Formula & Space group & Functional & Average volume per atom [Å³ per atom] \\
\hline
Y2MgSe4 & P2/m & r2SCAN+rVV10 & 25.7 \\
CMo$_{2}$ReSi & Cmcm, No. 63 & r²SCAN & 12.9 \\
Ge$_{3}$Lu$_{3}$Sn$_{2}$ & Cmcm, No. 63 & r2SCAN+rVV10 & 21.8 \\
BeCsSe$_{3}$Y & Cmcm, No. 63 & r2SCAN+rVV10 & 28.6 \\